First-principles data

Q: What does SevenNet-0 (machine-learned potential) give for a (001) slab of Ni3Ga4 (space group C2/m) (13.7 Å film)?
A: The E_surf is 1.08 J/m².

Task: estimate the r²SCAN result for a (010) slab of Ta3CN2 (space group Amm2) (13.5 Å film).
Answer: E_surf 3.61 J/m²

Q: What does GGA-PBE give for the (0001) surface of beta-Sn3N4 (space group P63/m) (8.7 Å film)?
A: The E_surf is 1.53 J/m².

Task: estimate the r²SCAN result for a (100) slab of NiSi (nickel monosilicide) (space group Pmmn) (17.7 Å film).
Answer: E_surf 1.60 J/m²

Task: estimate the rev-vdW-DF2 result for the (010) surface of Y3Ru (space group Pnma) (9.1 Å film) (remark: doubtful: it includes the strain energy of another functional's geometry).
Answer: E_surf 1.15 J/m²

Q: What does GGA-PBE give for a (010) slab of W3Ge2Si4 (space group Fmm2) (6.9 Å film)?
A: The E_surf is 1.85 J/m².

Task: estimate the PET-OMat-S (machine-learned potential) result for a (100) slab of ordered GaP0.4As0.4Sb0.2 (space group I-4m2) (8.0 Å film).
Answer: E_surf 0.55 J/m²

Q: What does PET-MAD-S 1.6 (machine-learned potential) give for the (100) surface of BaSrBi (space group I4/mmm) (7.6 Å film)?
A: The E_surf is 0.45 J/m².

Q: What does r²SCAN+SOC give for a (001) slab of Ni3In2Bi2 (space group C2/m) (5.2 Å film) (remark: doubtful: it includes the strain energy of another functional's geometry)?
A: The E_surf is 0.37 J/m².

Task: estimate the GGA-PBE result for a (100) slab of LaNi2P2 (space group I4/mmm) (8.0 Å film).
Answer: E_surf 1.19 J/m²

Q: What does PET-OMAD-S (machine-learned potential) give for the (11-20) surface of Ga3Al2As5 (space group R3m) (4.1 Å film)?
A: The E_surf is 0.60 J/m².

Q: What does rigid-ion Morse (force field) give for a (001) slab of pseudobrookite-type magnesium dititanate (9.9 Å film)?
A: The E_surf is 1.41 J/m².

Q: What does GGA-PBEsol give for a (11-20) slab of Ti2CN (space group R-3m) (6.0 Å film)?
A: The E_surf is 3.48 J/m².

Task: estimate the MACE-MPA-0 (machine-learned potential) result for a (010) slab of ordered NbAs0.5P0.5 (space group Imm2) (3.4 Å film).
Answer: E_surf 1.83 J/m²

Task: estimate the GGA-PBE result for a (100) slab of Fe2CoNi (space group Imm2) (3.7 Å film).
Answer: E_surf 2.19 J/m²

Q: What does LDA give for a (11-20) slab of MnFeNi (space group P3m1) (3.6 Å film) (remark: doubtful: it includes the strain energy of another functional's geometry)?
A: The E_surf is 3.74 J/m².

Q: What does MACE-MPA-0 (machine-learned potential) give for a (100) slab of NbP2 (niobium diphosphide) (space group C2/m) (15.4 Å film)?
A: The E_surf is 1.83 J/m².

Q: What does GGA-PBEsol give for the (001) surface of CrB-type CaSi (space group Cmcm) (7.8 Å film) (remark: doubtful: it includes the strain energy of another functional's geometry)?
A: The E_surf is 0.96 J/m².

Q: What does GGA-PBEsol give for a (001) slab of pseudobrookite-type trititanium pentoxide (14.9 Å film)?
A: The E_surf is 1.11 J/m².

Q: What does PBE+D3(BJ) give for a (11-20) slab of In2GaSbAs2 (space group P3m1) (4.4 Å film) (remark: doubtful: it includes the strain energy of another functional's geometry)?
A: The E_surf is 0.53 J/m².

Q: What does PBE+D3 give for a (110) slab of CuAu-type NaBi (9.6 Å film)?
A: The E_surf is 0.45 J/m².

Q: What does Stillinger-Weber (force field) give for the (110) surface of HgTe (space group F-43m) (7.1 Å film)?
A: The E_surf is 0.42 J/m².

Task: estimate the PET-OMat-S+D3(BJ) (machine-learned potential) result for a (010) slab of ordered ZnS0.4Se0.2Te0.4 (space group Imm2) (4.1 Å film).
Answer: E_surf 0.44 J/m²

Q: What does GGA-PBE give for the (11-20) surface of Mg2BeCd2Te5 (space group R3m) (4.5 Å film)?
A: The E_surf is 0.17 J/m².